compound & space group & case & method & remark & result \\
\hline
VCr2TiC2 & No. 194 & - & DFT-r2SCAN & doubtful & total magnetic moment per atom 0.10 μB/atom \\
Nb2BiTe3 & No. 164 & at the lattice parameters of BiSb2Te3 & DFT (LDA) & doubtful: a control may not isolate what it is meant to, or may not be quite as described & near-Fermi-level density of states (DOS, window half-width ≈ 0.4 eV) 0.584 states/eV per atom \\